Sc2ZnN (Cmcm), (001) surface | r²SCAN | E_vac − EF 3.52 eV
C2 Nb1 Th1(103) surface (Pnma) | r2SCAN+rVV10 | E_vac − EF 3.07 eV
ZrSnSe4 (Imm2) | an optimally tuned hybrid (PBE-based) | tuned fraction of short-range exact exchange 24.8 % | Wannier spread Ω of the orbital used for tuning 5.82 Å²
Ga(100) surface (Fm-3m) | PBEsol | E_surf 0.60 J/m²; vs experimental value: Ga (Cmce): mean surface energy 0.77 J/m² (293 K)
As1 Ni1 Zr2 (P2_1/m) | isotropic Eliashberg theory in r2SCAN | isotropic Eliashberg Tc 0.1 K
Bi7 Cs3 Se12 (Cm) | r²SCAN | elastic shear modulus 16 GPa | Young's modulus 40 GPa
Sb1 Sc4 Te4 (I4/m) | r2SCAN+rVV10 | average volume per atom 27.6 A^3/atom
SbTeSe3 (P-1) | r2SCAN+rVV10 | average volume per atom 28.3 A^3/atom
Hg2 In4 Rb1(010) surface (Cmmm) | r2SCAN+rVV10 | E_surf 0.52 J/m²
pyrochlore Cd2Sb2O7 | HSE06 | calculated E_gap 2.34 eV
Al1 Cu1 Se4 Si1 (I-4), temperature: 300 | Boltzmann equation in PET-MAD, on a structure that the potential relaxed and DFT didn't | proportion of lattice thermal conductivity due to interband phonon tunnelling at 300 K (Boltzmann transport, machine-learned interatomic potential) 1.48 % | proportion of heat-carrying phonon scattering due to 4-phonon interactions at 300 K (Peierls-Boltzmann equation, machine-learning force field) 9.5 % | phonon mean free path at 50% cumulative lattice thermal conductivity at 300 K (BTE, machine-learning potential) 134.2 nm | MLIP lattice thermal conductivity in the a direction at 300 K from the phonon BTE 5.21 W/(m·K) | MLIP-based phonon thermal conductivity in the b direction at 300 K from Boltzmann transport theory 5.21 W/(m·K) | lattice thermal conductivity along the c axis at 300 K (BTE, MLIP) 6.33 W/(m·K)
Bi4 Ge1 Se7 (P-3m1) | r2SCAN+rVV10 | ρ_calc 7.24 g/cm³ | decomposition energy ΔEd (compound minus competing phases) 16 meV atom⁻¹ | E_coh 3.14 eV/atom
C1 Ga2 Mn6 (P4/mmm) | PBEsol, Reuss's bound at 300 K | PBEsol-calculated K_Reuss at 300 K 148.5 GPa
CaFe2O4-type NaTi2O4 | r2SCAN, from the Fermi surface | direction-averaged plasma frequency 1.61 eV
Ge1 S1 Se1 (I2_12_12_1) | r2SCANh | formation energy per atom -0.36 eV/atom
Cd1 Mg2 S4 Zn1 (I-42m) | r2SCAN+rVV10 | ρ_calc 3.32 g/cm³ | decomposition energy ΔEd (compound minus competing phases) 35 meV atom⁻¹ | E_coh 3.61 eV/atom
Mg1 Ni1 O7 P2 (C2) | r2SCAN+U | min. optical phonon freq. (Γ point) 96 1/cm
orthorhombic La2TiO5 | HSE06, of the electrons alone, at long wavelengths | Δn 0.032 | index of refraction (n) 1.984
B1 Co1 W1(210) surface (Pnma), spin polarization neglected | r²SCAN | E_vac − EF 5.01 eV
Nb4 O9 Sr2 Zr1 (P4/mmm) | r2SCAN, from the Fermi surface | direction-averaged plasma frequency 2.17 eV
GaSb-I | r²SCAN | average volume per atom 28.8 A^3/atom
Zr2FeNi6 (C2/m) | r²SCAN | ρ_calc 8.44 g/cm³ | decomposition energy ΔEd (compound minus competing phases) 38 meV atom⁻¹ | E_coh 5.24 eV/atom | electronic density of states at the Fermi level N(EF) 0.77 per eV per atom
In3GaBi4 (P-43m), (210) surface | r2SCAN+rVV10 | E_surf 0.46 J/m²
As2 Mg2 Zn1 (P3m1) | r2SCAN+rVV10 for the defects, against the other code's G0W0 band edges | p-type pinning energy E_pin(p) − E_VBM(G₀W₀) -0.04 eV | n-type pinning energy below the G0W0 conduction band minimum 0.04 eV